Calculated properties

Sn3TiSSe7 (P3m1, no. 156) by r2SCAN+D3(BJ) → ΔEf -0.65 eV/atom
Ag3Cd (Pnma, no. 62) by DFT (PBEsol) → ΔEf -0.05 eV/atom
TiVMo2N2 (Amm2) by SCAN+rVV10 (remark: doubtful: it includes the strain energy of another functional's geometry) → ΔEf -0.83 eV/atom
zinc aluminum telluride (P-42m, no. 111) by r2SCAN meta-GGA → ΔEf -0.57 eV/atom
BiAlPb2O6 (Fm-3m, no. 225) by r2SCAN+rVV10 → ΔEf -1.70 eV/atom
HfAg3 (Pm-3m) by SevenNet-0 (machine-learned potential) → ΔEf 0.02 eV/atom
Ag2LuMg (P4/mmm, no. 123) by r2SCAN+SOC (remark: doubtful: it includes the strain energy of another functional's geometry) → ΔEf -0.25 eV/atom
PtTiSe2Te2 (P-3m1, no. 164) by rev-vdW-DF2 → ΔEf -0.55 eV/atom
Cd3N2 (R-3c) by DFT-LDA (remark: doubtful: it includes the strain energy of another functional's geometry) → ΔEf 0.41 eV/atom [experiment: Cd3N2 (anti-Tl2O3 type, Ia-3): formation enthalpy = 162 kJ/mol, or 0.336 eV/atom]
HgSn2Pb3Se6 (C2/m, no. 12) by DFT (PBEsol) → ΔEf -0.42 eV/atom
InCuCo4 (F-43m, no. 216) by MACE-MPA-0 (machine-learned potential) → ΔEf 0.19 eV/atom
KAgH3 (I4/mmm) by r2SCAN meta-GGA → ΔEf -0.04 eV/atom
ordered Ga0.5Al0.5Ni (Fm-3m, no. 225) by MS2 → ΔEf -0.50 eV/atom
SrPb2Hf3O9 (Cmmm) by HSE06 hybrid DFT → ΔEf -2.93 eV/atom
ZnPt3V2 (P4/mmm, no. 123) by SCAN (remark: doubtful: it includes the strain energy of another functional's geometry) → ΔEf -0.75 eV/atom
ordered In0.8Ga0.2N (I-4, no. 82) by vdW-DF-C09 → ΔEf -0.28 eV/atom